First-principles data

We ran HSE06 hybrid DFT on anhydrite (calcium sulphate) (uniaxially strained by -0.8% along [100]) and found that its computed smallest direct gap is 8.629 eV.

When orthorhombic cadmium orthostannate (+3.6% shear deformation between [001] and [010]) is calculated with HSE06 hybrid DFT, the computed smallest direct gap is 2.130 eV, the energy relative to the unstrained cell is 2.887 meV/atom and the shear stress is 2.021 GPa.